Computed values

Task: estimate the GGA-PBE result for a neutral Mn-on-Co antisite (Mn<sub>Co</sub>) (12-fold site) in Co<sub>21</sub>Mn<sub>2</sub>B<sub>6</sub> (Fm-3m) (29-atom cell, from the pure elements).
Answer: defect formation energy 0.0 eV

Task: estimate the WC result for a neutral In vacancy in InAlPSb (R3m) (28-atom cell, from the pure elements) (remark: doubtful: it includes the strain energy of another functional's geometry).
Answer: defect formation energy 3.8 eV